First-principles data

According to ωB97M-V/SMD//B3LYP-D4 with 12 explicit outer waters and a learned potential's vibrations, the aqueous conversion of [La(H2O)9]³⁺ (capped square antiprismatic, singlet) to [La(H2O)8]³⁺ (dodecahedral, singlet) (water gained or lost referenced to the liquid) (remark: not checked against measurements; unsure by about 10 kJ/mol) has a ΔG° at 25 °C of 6.0 kJ/mol.
At the ωB97M-V//ωB97X-D3(BJ) level, gaseous Ag(CNMe) (name: (methyl isocyanide)silver) shows a silver 5s content of the orbital vacated by vertical electron removal of 78 %, a carbon 2s content of the orbital vacated by vertical electron removal of 7 %, a weight of the vertical-ionisation hole orbital outside the span of the occupied free-atom shells of 10 % and a r_rms (ionized orbital, vertical ionization) of 2.0 angstrom.
At the r²SCAN ΔSCF on r²SCAN+rVV10 geometries level, a Hf atom (in Cl3Hf; bonded to 3 Cl, and to O of the surface) of reacted HfCl4 (split into Cl3Hf (on O) and Cl (on Si)) on a-SiO2 (4.1 Si-CH3/nm²) (adsorbate coverage of 0.69 per nm²) (remark: not checked against measurements; one small patch, and a learned potential made the glass; other products may be lower; less sure for a transition metal in a compound) shows a Hf 4f7/2 binding energy shift relative to Hf bonded to 4 Cl in gas-phase HfCl4 of -1.51 eV, a Hf 4f7/2 initial-state shift vs. Hf bound to 4 Cl in HfCl4(g) of -0.95 eV and a Hf 4f7/2 core-level shift minus its initial-state part, relative to Hf bonded to 4 Cl in gas-phase HfCl4 of -0.56 eV.
According to HSE06, La-doped tetragonal ZrO2 (P42/nmc, 12.5% cation substitution, 3.12% of O sites vacant for charge compensation) with dopants sequentially filling adjacent cation planes perpendicular to the b axis of the polar phase (Zr28La4O62 periodic cell, no epitaxial constraint, relaxed lattice) (remark: not checked against measurements; the tetragonal cell is distorted, and is tetragonal only on average) has a calculated band-gap energy (counting any defect levels) of 5.4 eV.